Simulation summary

θ-CuAl2(110) (Al-term.) + 1 S(ads) per cell, cut with its top layer 1.35 Å above the next (Al) layer, termination variant 1, 163 Å² surface cell
functional: r2SCAN
mean Al–S bond distance across the interface between added atoms and substrate: 2.23 angstrom